DFT results

| formula | case | theory | nearest Mo neighbor distance of the Cr solute [Å] | Cr solute charge from Bader analysis [e] | m_Hirshfeld of the Cr solute [Bohr magnetons] | Voronoi volume of the Cr solute [Å³] |
|---|---|---|---|---|---|---|
| Cr solute at the Σ13 (431)/[-111] symmetrical tilt grain boundary of bcc Mo | site of lowest segregation energy, one solute atom per 1.01 nm² | DFT (r2SCAN) | 2.41 | 0.06 | 0.00 | 14.6 |